Computed values

With r2SCAN+rVV10, we obtain for orthorhombic ordered Ga0.75Al0.25N [Cmc21, no. 36] a modulus of rigidity (G) of 118 GPa and an elastic modulus of 296 GPa.